DFT results

We ran DFT-PBEsol on the (11-20) surface of anti-CdI2-type Ti2O [P-3m1] (4.4 Å film) and found that its density of electronic states g(E) within roughly 0.2 eV on either side of the Fermi level is 0.970 states/eV per atom.
We ran PBE+D3(BJ) on CsGeBr2Cl [Cm] and found that its mean atomic volume is 33.2 A^3/atom.
When a neutral Al antisite on the Cu site in AlCuSb₂Te₅ [#156] (36-atom cell, from the pure elements) is calculated with DFT (LDA) (remark: doubtful: it includes the strain energy of another functional's geometry), the defect formation energy is -0.87 eV.
We ran DFT-PBEsol on a CoCu(11-20) slab [#187] (8.6 Å film) and found that its electron work function is 4.55 eV.
We ran DFT (r2SCAN) on Bi substituting for Sn in La2SnS5 [Pbam] (1 in 4) (remark: doubtful) and found that its density of electronic states g(E) within roughly 0.4 eV on either side of the Fermi level is 0.154 states/eV per atom.
When an Ag₂CdLi(110) slab [#225] (4.7 Å film) is calculated with PBE+D3 (remark: doubtful), the density of electronic states g(E) within roughly 0.2 eV on either side of the Fermi level is 0.382 states/eV per atom.
When a sheet of CuHFCl [R3m] (3 layers) is calculated with hybrid DFT (HSE06) (remark: doubtful: the step to a band edge, which was taken from another method's bands, may not hold here), the electron work function is 10.29 eV.
We ran HSE03 on a substitutional Cl atom in Se (elemental selenium) [#152] (under -0.8% of biaxial strain in the (0001) plane, 1 in 27) and found that its cell spin magnetic moment is 1 μ_B and its maximum site-projected spin moment is 0.174 μ_B.
We ran BLYP on CCr₂NNb₂ [#11] and found that its density of electronic states g(E) within roughly 0.4 eV on either side of the Fermi level is 0.459 states/eV per atom.
When a neutral Ga-on-As antisite (site 1 of 5) in Ga4AlAs5 [Cm] (30-atom cell, from the pure elements) is calculated with DFT-PBE (remark: doubtful: it includes the strain energy of another functional's geometry), the defect formation energy is 2.15 eV.
When Mo3S4Se2 [Cm] is calculated with PET-OMAD-S+D3(BJ) (machine-learned potential), the G_Hill is 50.64 GPa, the aggregate Young's modulus Y (VRH) is 125.0 GPa and the Hill-averaged Poisson ratio is 0.234.
When a tetragonal silicon(IV) sulfide(110) slab (12.0 Å film) is calculated with DFT (r2SCAN), the electron affinity is 4.27 eV.
When Ta3NbC4 [Pm-3m] is calculated with PET-OMat-S (machine-learned potential), the bulk modulus B0 is 311 GPa.
When Zr substituting for Sc in ScHf3 [P63/mmc] (1 in 6) is calculated with revPBE (remark: doubtful: it includes the strain energy of another functional's geometry), the ΔE_sub is -0.02 eV.
When rock-salt ScN [Fm-3m] is calculated with DFT-PBE, the G_Hill is 155.3 GPa, the aggregate Young's modulus Y (VRH) is 369.6 GPa, the elastic modulus C11 is 385.2 GPa, the elastic modulus C12 is 105.6 GPa, the elastic modulus C44 is 166.5 GPa and the Hill-averaged Poisson ratio is 0.190.
When Pt on the Co site in B20 cobalt monogermanide (1 in 16) is calculated with RPBE (remark: doubtful: it includes the strain energy of another functional's geometry), the ΔE_sub is 0.04 eV.
We ran DFT (r2SCAN) on Ba₂GeSSe₂Te [#6] (remark: doubtful) and found that its effective mass of electrons is 0.54 m0.
When CdSnTe₃ [#160] is calculated with PET-OMat-S (machine-learned potential), the wavenumber of the lowest-lying optical phonon at the Brillouin zone centre (negative if imaginary) is 27.31 cm^-1.
We ran HSE06@PBE on a chalcopyrite silver indium ditelluride(110) slab (4.6 Å film) and found that its calculated minimum direct energy gap is 2.213 eV. Measurements on bulk AgInTe2 (I-42d) find a smallest direct gap of 1.12 eV (300 K, absorption).
When the (010) surface of TiIrSi [Pnma] (5.8 Å film) is calculated with DFT-PBEsol, the average nearest-neighbor distance is 2.456 Å, the height difference between the highest and lowest nuclei in the film is 4.183 Å and the shortest nearest-neighbor distance is 2.370 Å.
When a HfSi₂Zr(010) slab [#26] (10.6 Å film) is calculated with DFT-PBE, the average nearest-neighbor distance is 2.574 Å, the height difference between the highest and lowest nuclei in the film is 9.513 Å and the shortest nearest-neighbor distance is 2.424 Å.
When Mg4SiGe [P4/mmm] is calculated with MACE-MPA-0+D3(BJ) (machine-learned potential), the mean atomic volume is 20.6 A^3/atom.
When an Al₂Ga₂GeO₈(001) slab [#12] (7.6 Å film) is calculated with SevenNet-l3i5 (machine-learned potential), the surface formation energy is 1.09 J m⁻².
We ran DFT (r2SCAN) on the (100) surface of WMoC [I-4m2] (4.3 Å film) (remark: doubtful: it includes the strain energy of another functional's geometry) and found that its surface formation energy is 2.27 J m⁻².